First-principles data

We ran DFT-r2SCAN on ScMg (P4/nmm) and found that its elastic tensor component C11 is 99.9 GPa, its elastic tensor component C12 is 7.3 GPa, its elastic tensor component C13 is 38.4 GPa, its elastic tensor component C33 is 65.8 GPa, its elastic tensor component C44 is 57.1 GPa and its elastic tensor component C66 is 16.0 GPa. When SrScZn₁₇ (R3m) is calculated with DFT-r2SCAN, the energy width ΔE of the hyperbolic window is 0.00 eV and the mean imaginary dielectric constant ε₂ due to interband transitions at wavelengths of 800 to 2500 nm is 55.